1. hexagonal BN, uniaxial strain ε = -1% along [11̄00]: rev-vdW-DF2 lowest zone-centre optic mode frequency (negative when imaginary) 36.03 cm-1
2. strontium manganese cobalt oxide (Sr₂MnCoO₆) (space group P4/mmm), uniaxial strain ε = -1% along [110]: SevenNet-l3i5 (machine-learned potential) energy relative to the unstrained structure -2.842 meV/atom, σ (uniaxial, tension positive) 3.309 GPa
3. B2 NiSi: PBE+SOC density of states N(E) averaged over approximately E_F ± 0.2 eV 0.326 states/eV per atom
4. sodium gold phosphide (Na₂AuP) (space group Cmcm): PET-MAD-S 1.6 (machine-learned potential) lowest zone-centre optic mode frequency (negative when imaginary) 55.90 cm-1
5. silver indium gallium selenide (Ag₂InGaSe₄) (space group Ama2): PBE density 5.372 g/cm3, mean nearest-neighbor separation 2.529 Å, a 8.547 Å, lattice constant b 8.594 Å, c-axis lattice parameter 12.06 Å, average distance from the Se site to its 4 nearest neighbors 2.622 Å
6. scandium indium aluminum oxide (Sc₂InAlO₆) (space group R3), R3 ordering, 54% unlike pairs: r²SCAN0 theoretical band-gap energy 6.25 eV
7. Cl1 Cs2 F1 (space group R3̄m), (0001)-plane biaxial strain: +1.2%: SevenNet-0 (machine-learned potential) average volume per atom 36.0 Å^3/atom
8. SnGeSi2O8 (space group C2), +1.6% uniaxial strain along [100], other dimensions held: r²SCAN+rVV10 m_e* 0.55 m_e